Calculated properties

Q: What does MACE-MPA-0 (machine-learned potential) give for Al5NP4 (R3m) (remark: without LO-TO splitting)?
A: The ω_max(Γ) is 667 cm⁻¹.